Computed values

Crystal & Symmetry & System & Method & Remark & Result \\
\hline
cerium cobalt phosphide (CeCo₂P₂) & P4/nmm & - & DFT (r2SCAN) & - & mean atomic volume 14 Å³/atom \\
PbCdRu$_2$O$_7$ & Imma, orthorhombic & double counting: following, kelvin: 900 & r2SCAN+DMFT at 900 K, paramagnetic & - & DMFT spectral gap in the paramagnetic state 0.0 eV \\
TlBi$_2$In$_3$S$_9$ & P2$_1$/m, monoclinic & neutral S monovacancy (V$_{S}$) & HSE06+D3 & - & change in total supercell magnetisation on introducing a vacancy 0.00 μB \\
Sc$_3$Mg$_8$Al & P$\bar{3}$m1, trigonal & - & DFT (r2SCAN) & - & compression modulus 47 GPa \\
Ta4GeC3 & P63/mmc & - & DFT (PBEsol) & - & mean atomic volume 12 Å³/atom \\
Pd8Zn3Al4Ge & Pm-3m & (211) surface & DFT (r2SCAN) & - & workfunction 4.5 eV \\
CaPdO$_3$ & P2$_1$/m, monoclinic & - & DFT (r2SCAN) & - & mean atomic volume 11 Å³/atom \\
PbHfO4 & P21212 & - & DFT (r2SCAN) & - & mean atomic volume 13 Å³/atom \\
lanthanum iridium iodide (La₂IrI₂) & R-3m & - & DFT (r2SCAN) & the magnetic order is undecided & net spin moment 0.2 μB/atom \\
WCoP & Pnma, orthorhombic & (112) slab, spin polarisation off & r2SCAN+rVV10 & - & surface energy 2.3 J/m^2 \\
IrCuBe$_2$ & Fm$\bar{3}$m, cubic & (331) slab & DFT (r2SCAN) & - & surface energy 2.1 J/m^2 \\
ZrRhAs & P6$_3$mc, hexagonal & - & DFT (r2SCAN) & - & ρ$_{calc}$ 8.12 g cm⁻³; atomisation energy per atom 5.77 eV per atom \\
LuGaO$_3$ & P6$_3$cm, hexagonal & neutral O monovacancy (V$_{O}$), oxygen-rich environment & DFT (r2SCAN) & - & E$_{form}$ 5.2 eV \\
FeCuAl$_2$ & Fm$\bar{3}$m, cubic & - & DFT (r2SCAN) & - & mean atomic volume 13 Å³/atom \\
Na$_3$Cu$_{26}$ & P2$_1$/m, monoclinic & - & r2SCAN+rVV10 & - & net spin moment 0.0 μB/atom \\
TiCuSi & Pnma, orthorhombic & (210) slab, slab: large & BEEF-vdW, on RPBE's structures & - & E$_{ads}$(H) from BEEF-vdW -0.33 eV \\